crystal & space group & case & theory & electronic density of states near the Fermi level (within about 0.2 eV) [states/eV per atom] & E_strained − E_unstrained [meV per atom] & half-trace of the in-plane stress tensor (compression negative) [GPa] \\
\hline
Al₆CaSc & P4/mmm & +1.5% biaxial strain parallel to (001) & r²SCAN & 0.329 & 4.509 & 2.606 \\